First-principles data

rutile (TiO2), substitutional Ag impurity at the Ti site, spin-1/2 defect with charge -2, near-C_2h configuration by HSE => summed spin population Σρ(Ag) 0.54 electrons, summed spin population Σρ(O) 0.42 electrons, summed spin population Σρ(Ti) 0.04 electrons
wurtzite AlN (P63mc), Ag on Al's site, charge +1, spin 3/2, about C3v symmetry by HSE => summed spin population Σρ(Ag) 0.56 electrons, summed spin population Σρ(Al) 0.04 electrons, summed spin population Σρ(N) 2.40 electrons